Sc3In2AlN6 in P2/m | DFT-PBEsol | formation enthalpy -1.13 eV per atom
LaRu2Al2 in I4/mmm | DFT (r2SCAN) | ρ0λ along c 9.948 10⁻¹⁶ Ω m²
La4AuAl in No. 123 | DFT (r2SCAN) | lattice parameter a 3.911 Å | c-axis length 11.58 Å | mass density 7.308 g/cm^3 | average nearest-neighbour interatomic distance 3.260 Å | mean Au–neighbor distance (8 nearest neighbors) 3.254 Å
Mg3Pd6Ag2Au in C2/m, +0.8% biaxial strain in the (001) plane | DFT (r2SCAN) | lattice parameter a 9.514 Å | lattice parameter b 5.891 Å | c-axis length 6.879 Å | mass density 9.735 g/cm^3 | average nearest-neighbour interatomic distance 2.763 Å | shortest center-to-vertex distance in the Ag coordination polyhedron 2.756 Å
FeF4 in Cmmm | r2SCAN+rVV10 (remark: not the ground state) | c-axis length 3.003 Å | mass density 3.636 g/cm^3 | average nearest-neighbour interatomic distance 1.795 Å | shortest center-to-vertex distance in the F coordination polyhedron 1.703 Å | longest F–X distance (X = first-shell neighbor) 1.933 Å
CuGa3As2Se2 in No. 115 | DFT (r2SCAN) | electron effective mass 0.05 m0
BaB2HfO6 in R-3, +2% uniaxial strain along [11-20], other dimensions held | rev-vdW-DF2 | calculated band-gap energy 4.66 eV
In2PbF4 in No. 139 | r2SCAN+rVV10 | volume per atom 18.4 Å³/atom